- RbAgZrSeS2 (P21/m, no. 11): r²SCAN+rVV10 theoretical minimum direct energy gap 0.69 eV